Ru(C6H6)(chd) adsorbed on Ru(0001) precovered with 3.8 CO per nm², 1.59 nm² cell, chd: 1,3-cyclohexadiene; rev-vdW-DF2; closest C(ads)–Ru(surf) contact: 2.23 Å; longest intra-adsorbate Ru-C bond length: 2.32 Å; longest intra-adsorbate C-C bond length: 1.54 Å
phenol adsorbed on bare RuAl(110), 1.00 intact molecules per nm²; rev-vdW-DF2; shortest bond length between an C atom of the adsorbate and an Ru atom of the surface: 2.21 Å